Simulation summary

Q: What does HSEsol give for gold-site zinc (Zn_{Au}) (next to 6 Al and 3 Sc) in ScAuAl intermetallic (space group P-62c, No. 190) (substituted fraction x = 1/12)?
A: The mean density of states in a window of roughly ±0.4 eV centred on E_F is 0.300 states/eV per atom.